{"compound": "GaAs (gallium arsenide)", "system": "As vacancy complexed with C replacing As (V_As–C_As), charge -1, spin 1/2, about C1 symmetry, nucleus: Ga with 3 As at 2.50 to 2.61 Å and 1 Ga at 2.84 Å, 3.56 Å from the atom with the most spin", "method": "PBEsol on HSE06 geometries", "remark": "this charge is never the stable one", "Voronoi spin population of the atom [electrons]": 0.047}
{"compound": "4H-SiC", "space_group": "P63mc", "system": "S on C's site next to interstitial F, 4H polytype, charge 0, spin 1/2, on the hexagonal site of C, about Cs symmetry, nucleus: Si with 3 C at 1.84 to 1.85 Å and 1 S at 2.16 Å, with the most spin", "method": "DFT-HSE06", "remark": "probably depends on the cell's size", "Voronoi spin population of the atom [electrons]": 0.181, "PAW-sphere s spin population of the atom [electrons]": 0.006, "l = 1 component of the spin population in the atom's PAW sphere [electrons]": 0.059, "d-orbital spin population in the atom's PAW sphere [electrons]": 0.017}
{"compound": "GaP (gallium phosphide)", "system": "Ga vacancy complexed with Si replacing Ga (V_Ga–Si_Ga), charge +1, spin 3/2, about Cs symmetry, nucleus: P with 3 Ga at 2.34 to 2.37 Å, 3.92 Å from the atom with the most spin, mean of 2 alike", "method": "DD-PBE0 on HSE06 geometries", "remark": "the ground state is unsure", "Voronoi spin population of the atom [electrons]": 0.563}
{"compound": "ZnO (zinc oxide)", "system": "Sn replacing Zn complexed with Cu replacing Zn (Sn_Zn–Cu_Zn), charge +2, spin 1/2, about C1 symmetry, nucleus: Cu with 4 O at 1.89 to 2.30 Å, part of the defect and with the most spin", "method": "PBEsol on HSE06 geometries", "Voronoi spin population of the atom [electrons]": 0.554}
{"compound": "alpha-quartz silica", "system": "Na interstitial complexed with Al replacing Si (Na_i–Al_Si), charge +1, spin 1/2, about C1 symmetry, nucleus: Si with 4 O at 1.60 to 1.62 Å, 3.57 Å from the atom with the most spin", "method": "DD-PBE0 on HSE06 geometries", "remark": "HSE06, which gave the structure, may spread the hole too far", "Voronoi spin population of the atom [electrons]": -0.001}
{"compound": "m-hafnium oxide", "system": "N interstitial complexed with Ti replacing Hf (N_i–Ti_Hf), charge +2, spin 1/2, about C1 symmetry, nucleus: Hf with 7 O at 2.03 to 2.29 Å and 1 N at 2.93 Å, 2.93 Å from the atom with the most spin", "method": "r2SCAN on HSE06 geometries", "Voronoi spin population of the atom [electrons]": 0.007}
{"compound": "zinc-blende SiGe", "space_group": "F-43m", "system": "interstitial Mn, an ordered alloy, charge 0, spin 3/2, about C3v symmetry, nucleus: Mn with 4 Si at 2.43 to 2.53 Å and 6 Ge at 2.77 to 2.86 Å, part of the defect and with the most spin", "method": "DD-PBE0 on HSE06 geometries", "remark": "the ground state is unsure", "Voronoi spin population of the atom [electrons]": 3.156}
{"compound": "InP (indium phosphide)", "system": "antisite P on the In sublattice (P_In), charge +1, spin 1/2, about C3v symmetry, nucleus: In with 4 P at 2.56 to 2.57 Å, 10.51 Å from the atom with the most spin, mean of 3 alike", "method": "PBEsol on HSE06 geometries", "remark": "its structure isn't quite that of the measured centre", "Voronoi spin population of the atom [electrons]": 0.004}
{"compound": "cubic diamond (carbon)", "system": "Mo substitutional (Mo_C), charge 0, spin 1, about Td symmetry, nucleus: Mo with 12 C at 1.86 to 2.59 Å, part of the defect and with the most spin", "method": "r2SCAN on HSE06 geometries", "Voronoi spin population of the atom [electrons]": 1.435}
{"compound": "rutile SnO2", "space_group": "P42/mnm", "system": "Rh on Sn's site, charge +1, spin 1, about D2h symmetry, nucleus: Sn with 6 O at 2.05 to 2.14 Å, 3.72 Å from the atom with the most spin, mean of 4 alike", "method": "DD-PBE0 on HSE06 geometries", "Voronoi spin population of the atom [electrons]": 0.000}
{"compound": "bixbyite indium oxide", "space_group": "Ia-3", "system": "Sn replacing In complexed with N replacing O (Sn_In–N_O), charge +1, spin 1/2, on the In site with 6 O at a mean 2.18 Å, about C1 symmetry, nucleus: In with 5 O at 2.13 to 2.33 Å and 1 N at 2.22 Å, 2.22 Å from the atom with the most spin", "method": "DFT-HSE06", "Voronoi spin population of the atom [electrons]": -0.006, "PAW-sphere s spin population of the atom [electrons]": -0.006, "l = 1 component of the spin population in the atom's PAW sphere [electrons]": -0.006, "d-orbital spin population in the atom's PAW sphere [electrons]": 0.001}
{"compound": "h-boron nitride", "system": "Si replacing B complexed with Si replacing B (Si_B–Si_B), at the measured lattice, charge +1, spin 1/2, about C1 symmetry, nucleus: Si with 3 N at 1.69 to 1.71 Å, part of the defect and with the most spin", "method": "DFT-HSE06", "Voronoi spin population of the atom [electrons]": 0.597, "PAW-sphere s spin population of the atom [electrons]": 0.096, "l = 1 component of the spin population in the atom's PAW sphere [electrons]": 0.177, "d-orbital spin population in the atom's PAW sphere [electrons]": 0.013}
{"compound": "alpha-alumina", "system": "Zr replacing Al complexed with Si replacing Al (Zr_Al–Si_Al), charge +1, spin 1/2, about C1 symmetry, nucleus: Zr with 6 O at 1.99 to 2.19 Å, part of the defect and with the most spin", "method": "DD-PBE0 on HSE06 geometries", "remark": "this charge is never the stable one", "Voronoi spin population of the atom [electrons]": 0.693}
{"compound": "Si2N2O", "space_group": "Cmc21", "system": "Cr on Si's site, charge +1, spin 1/2, about C1 symmetry, nucleus: Si with 1 O at 1.61 Å and 3 N at 1.71 to 1.76 Å, 2.97 Å from the atom with the most spin", "method": "PBEsol on HSE06 geometries", "Voronoi spin population of the atom [electrons]": 0.005}
{"compound": "beta-gallium oxide", "space_group": "C2/m", "system": "Hg replacing Ga (Hg_Ga), charge 0, spin 1/2, on the Ga site with 6 O at a mean 2.00 Å, about C1 symmetry, nucleus: Hg with 6 O at 2.10 to 2.40 Å, part of the defect and with the most spin", "method": "PBEsol on HSE06 geometries", "Voronoi spin population of the atom [electrons]": 0.249}
{"compound": "Ge (germanium)", "system": "Sb–vacancy pair (V_Ge–Sb_Ge), at the measured lattice, charge -2, spin 1/2, about Cs symmetry, nucleus: Ge with 3 Ge at 2.48 to 2.53 Å, with the most spin, mean of 2 alike", "method": "PBEsol on HSE06 geometries", "remark": "probably depends on the cell's size", "Voronoi spin population of the atom [electrons]": 0.106}